First-principles data

According to r2SCAN, hexagonal PdNiGe (P-62m, hexagonal) has an enthalpy of formation of -0.4 eV atom⁻¹.
At the r2SCAN level, a neutral K_i center in monoclinic CsKO (C2/m, monoclinic) (simulation box of 36 atoms) (remark: doubtful) shows a theoretical largest spacing between adjacent energy levels near the Fermi level of 0.633 eV.
According to PBEsol, cubic Sr2TaNbO6 (Fm-3m, cubic) has a refractive index at 193 nm of 2.149.
According to PBEsol, a (100) film of BaMg2Ge2 (about 9 Å thick) has a DOS within ~0.2 eV of EF of 0.311 states/eV per atom.
According to PET-OMat-S (machine-learned potential), trigonal CsFeGaF6 (P312, trigonal) has an isotropic shear modulus μ (Hill approximation) of 12.76 GPa, a Hill Young's modulus EH of 33.80 GPa, a second-order elastic constant C11 of 63.13 GPa, a second-order elastic constant C12 of 36.27 GPa, a second-order elastic constant C13 of 17.01 GPa and a second-order elastic constant C33 of 38.74 GPa.
According to r²SCAN0, a neutral Ru_i center in tetragonal Ba2RuN2 (I4/mmm, tetragonal) (simulation box of 25 atoms) (remark: doubtful: the moment doesn't fit the electron count, so bands are partly filled on this k-mesh) has a theoretical HOMO-LUMO gap of 0.000 eV, a net spin magnetisation per cell of 3.5 μB and a maximum local spin moment of 0.839 μB.
At the LDA level, a (110) thin film of CaCuBi (approx. thickness 9 Å, Mg instead of the outermost Ca) shows a conduction band minimum below the vacuum level of 4.0 eV.
At the HSE06 level, triclinic Au2FeCoF12 (P-1, triclinic) (remark: doubtful: it includes the strain energy of another functional's geometry) shows an enthalpy of formation of -1.7 eV atom⁻¹.
According to r²SCAN-L, a neutral V_N center (site 1 of 5) in monoclinic Hf8CN7 (P2/m, monoclinic) (simulation box of 32 atoms) has a DOS within ~0.4 eV of EF of 0.251 states/eV per atom.
According to r²SCAN+rVV10, Te substituting for Mg in MgTa2O6 (P42/mnm) (1 in 4) (remark: doubtful: the moment doesn't fit the electron count, so bands are partly filled on this k-mesh) has a net spin magnetisation per cell of 1.63 μB and a maximum local spin moment of 0.272 μB.
At the PBEsol level, the cubic CuSnSb(110) surface (F-43m, cubic) (thickness t = 4.6 Å) shows an E_surf of 0.5 J/m2.
According to v2-sregTM, the orthorhombic CoNiAs(010) surface (Pnma, orthorhombic) (thickness t = 7.0 Å) has a DOS within ~0.2 eV of EF of 0.717 states/eV per atom.
At the PET-OMat-S (machine-learned potential) level, cubic Ca8Rh (Fm-3m, cubic) shows an enthalpy of formation of -0.1 eV atom⁻¹.
At the r2SCAN level, the rhombohedral Ti4C3O(11-20) surface (R-3m, rhombohedral) (thickness t = 7.6 Å) shows an avg. NN distance rNN of 2.044 Å, a film thickness measured between the outermost atomic centers of 6.158 Å and a minimum distance between any two atoms of 1.977 Å.
According to r2SCAN, the (100) surface of NpPd2Si2 (I4/mmm) (6.0 Å film) (remark: not the ground state) has an E_surf of 1.5 J/m2.
At the mBEEF level, trigonal Ba5V5O14 (P-3m1, trigonal) (remark: doubtful: it includes the strain energy of another functional's geometry) shows an enthalpy of formation of -3.0 eV atom⁻¹.